bcc Ag / PBE / electronic DOS g(E$_{F}$) 0.284 states/eV per atom / average v$_{F}$ 13.80 10⁵ m/s
Mg$_{6}$BSi$_{2}$ (space group #189), cell parameters taken from Ti$_{6}$BSi$_{2}$ / PBEsol / electronic DOS g(E$_{F}$) 0.262 states/eV per atom
LuAuSn (space group #186), under an applied pressure of 3 GPa / PBEsol / electronic DOS g(E$_{F}$) 0.149 states/eV per atom
ordered Zn$_{3}$P$_{0.5}$As$_{1.5}$ (space group #166) / PBE / electronic DOS g(E$_{F}$) 0.178 states/eV per atom
IrCuAl (space group #156) / LDA / electronic DOS g(E$_{F}$) 0.393 states/eV per atom / average v$_{F}$ 5.752 10⁵ m/s
La$_{2}$TiGaO$_{6}$ (space group #123), under an applied pressure of 20 GPa / PBEsol (remark: doubtful) / electronic DOS g(E$_{F}$) 0.361 states/eV per atom / spin polarization around the Fermi energy 41.01 %
rock-salt TiC (space group #225), (111)-plane biaxial strain: +3% / r2SCAN / electronic DOS g(E$_{F}$) 0.141 states/eV per atom / elastic strain energy 30.31 meV atom⁻¹ / mean in-plane stress σ$_{∥}$ (positive = tensile) 15.45 GPa
Fe2AsBr (space group P3m1), at 4 GPa / LDA / electronic DOS g(E$_{F}$) 1.310 states/eV per atom / average v$_{F}$ 0.839 10⁵ m/s / maximum local spin moment 1.785 Bohr magnetons